LAK on r2SCAN geometries predicts that an O atom (bonded to 3 Ga; 3.65 Å from the defect) at interstitial H (charge +1; as a hydroxyl; nearest metals Zn at 2.6 Å, In at 2.6 Å, In at 2.7 Å, Ga at 3.3 Å and Ga at 3.6 Å) in InGaZnO4 in a low-density amorphous state at 4.75 g/cm³ (remark: such values missed their lab check; a learned potential made the glass; includes a lasting rearrangement of the glass) has a nuclear quadrupole coupling constant C_Q of ¹⁷O of 4.74 MHz.